Calculated properties

crystal & symmetry & system & functional & result \\
\hline
Nb$_{4}$Ir$_{3}$B$_{2}$ & #65 & without spin polarization & PBE & volume 13.9 Å³ per atom \\
H$_{22}$Si$_{12}$C$_{4}$O$_{21}$ & #146 & - & r²SCAN+rVV10 & magnetic moment 0.00 μB per atom \\